DFT results

Calculations on Sr₂BaI₆ in C2/c, #15 with r2SCAN+rVV10 yield a shear modulus G of 6 GPa and a Young modulus of 16 GPa.
Calculations on Ru₁₆FeCa₇O₄₈ in P3̄1m, #162 with r²SCAN yield a shear modulus G of 49 GPa and a Young modulus of 130 GPa.
Calculations on SnGa₂MgN₄ in I4̄2m, #121 with r2SCAN+rVV10 yield a density of 5.63 g/cm³, an energy relative to the most stable decomposition products of 44 meV/atom and a cohesive energy per atom of 4.41 eV atom⁻¹.
Calculations on Pr₂CaTe₄ in I4̄2d, #122 with r2SCAN+rVV10 (remark: 4f moments left out) yield a magnetic moment per atom of 0.00 μB per atom.
With HSE06 without dispersion (on r2SCAN+D4's structures), we obtain for NbS3-I in P-1 (scheme: MBD-FI, parts: layers) an E_exf (HSE06, no dispersion) of -2.4 meV/Å².
Calculations on the (001) facet of HfBa₂O₄ in I4/mmm, #139 with r²SCAN yield an E_vac − E_VBM of 3.82 eV.
Calculations on the (0001) surface of LiCeCu2P2 in P-3m1 with r²SCAN (remark: on (0001), N next to Cu and Li, H to Cu and P) yield an activation barrier E_a for NH₃(ads) dissociation calculated with the r2SCAN functional of 1.50 eV, a ΔE‡_diss from NH₃(g) (r²SCAN) of 0.78 eV, a NH₃ dissociated-state energy with the fragments next to each other (r2SCAN meta-GGA) of 0.61 eV and a r2SCAN transition-state energy for NH₃ dissociation of 0.784 eV.
Calculations on Ca2CdSe3 in Cc with r²SCAN yield a r2SCAN electronic dielectric constant of 4.32.
With r²SCAN, we obtain for SrCa(O2)2 in C2/m a ΔH_f of -2.08 eV atom⁻¹.
With HSE, we obtain for chalcopyrite GaAgTe₂ a calculated VBM–CBM gap of 1.18 eV. In the lab, it shows a band gap of 1.32 eV (chalcopyrite, direct).
Calculations on Rh₂TaCa in P4/mmm, #123 with r²SCAN yield an atomic volume of 18.3 Å³ per atom.
With the study of a defect (r2SCAN+rVV10, against HSE06's band edges, with one trapped carrier's self-interaction removed), we obtain for a Ga_Ge center in GeSeCl₂ in Pnna, #52 a defect formation energy at mid-gap under the most favorable growth conditions of 0.43 eV.